First-principles data

- TiMoN2 (P-6): PET-OMat-S (machine-learned potential) lowest ω_opt(Γ) (< 0 if imaginary) 161.9 cm^-1
- MgZnO2 (P3m1), +1.5% biaxial strain in the (0001) plane, other dimensions held: MACE-MPA-0 (machine-learned potential) lowest ω_opt(Γ) (< 0 if imaginary) 127.2 cm^-1
- SrCd2F6 (P-3m1): PBEsol lowest ω_opt(Γ) (< 0 if imaginary) 69.99 cm^-1, ε_∞ (isotropic average) 2.685, mean long-wavelength refractive index 1.639, birefringence (n_e − n_o) -0.012
- CuP2 (copper diphosphide) (P2_1/c): PBEsol lowest ω_opt(Γ) (< 0 if imaginary) 92.29 cm^-1
- GeSSe (C2/m): PBE+D3(BJ) lowest ω_opt(Γ) (< 0 if imaginary) 80.94 cm^-1
- TaAlB4 (Pmmm): PBE lowest ω_opt(Γ) (< 0 if imaginary) 161.0 cm^-1
- Co3NiSn2 (Amm2): PET-OMat-S (machine-learned potential) lowest ω_opt(Γ) (< 0 if imaginary) 56.32 cm^-1
- Ca4BiAs (I4mm), at 2 GPa: PBEsol lowest ω_opt(Γ) (< 0 if imaginary) 73.20 cm^-1
- Bi3InSe3Te3 (R3m): PET-OMat-S+D3(BJ) (machine-learned potential) lowest ω_opt(Γ) (< 0 if imaginary) 21.02 cm^-1
- TiNbMo2 (C2/m): LDA lowest ω_opt(Γ) (< 0 if imaginary) 174.2 cm^-1
- HfSiC2 (P3m1): PBE lowest ω_opt(Γ) (< 0 if imaginary) 13.86 cm^-1
- MoCoGe (P-62m): PET-OMat-S (machine-learned potential) lowest ω_opt(Γ) (< 0 if imaginary) 96.07 cm^-1
- rock-salt calcium sulphide (Fm-3m), +2.4% biaxial strain in (111), no Poisson relaxation: PBE lowest ω_opt(Γ) (< 0 if imaginary) 190.5 cm^-1, ε_∞ (isotropic average) 4.902, mean long-wavelength refractive index 2.214, birefringence (n_e − n_o) -0.011
- moissanite-6H (silicon carbide): PET-OMAD-S (machine-learned potential) lowest ω_opt(Γ) (< 0 if imaginary) 137.1 cm^-1
- PtTe2 (platinum ditelluride) (P-3m1), (10-10) in-plane biaxial strain of -1.5%: PBE lowest ω_opt(Γ) (< 0 if imaginary) 97.75 cm^-1
- Pt6HgSn (R-3m): SevenNet-l3i5 (machine-learned potential) lowest ω_opt(Γ) (< 0 if imaginary) 38.32 cm^-1
- SrPbO2 (P4/mmm): PBE lowest ω_opt(Γ) (< 0 if imaginary) -96.77 cm^-1
- GaS (gallium(II) sulfide), ultrathin sheet, strained +1.2% along both in-plane axes: PBE lowest ω_opt(Γ) (< 0 if imaginary) 67.77 cm^-1
- ordered Cd0.5Hg0.5S0.5Te0.5 (R3m), at 0.5 GPa: r²SCAN lowest ω_opt(Γ) (< 0 if imaginary) 20.24 cm^-1
- LaAl2Ge2 (P-3m1), (0001) in-plane biaxial strain of +0.75%: PBEsol lowest ω_opt(Γ) (< 0 if imaginary) 99.38 cm^-1
- AuCo2AlO4 (C2/m): MACE-MPA-0 (machine-learned potential) (remark: doubtful: it relaxed to a cell whose proportions differ from the given one's by over 8%) lowest ω_opt(Γ) (< 0 if imaginary) -149.8 cm^-1
- beta-HGaO2: r²SCAN lowest ω_opt(Γ) (< 0 if imaginary) 158.0 cm^-1, ε_∞ (isotropic average) 3.644, mean long-wavelength refractive index 1.909; vs lab value: HGaO2 (Pnma): refractive index = 1.827 (at 589 nm)
- TiSi (Cmmm), +1.5% biaxial strain in the (001) plane: r²SCAN lowest ω_opt(Γ) (< 0 if imaginary) 136.3 cm^-1
- MoSiC2 (P3m1), +2% biaxial strain in the (10-10) plane: PET-MAD-S 1.6 (machine-learned potential) lowest ω_opt(Γ) (< 0 if imaginary) 164.4 cm^-1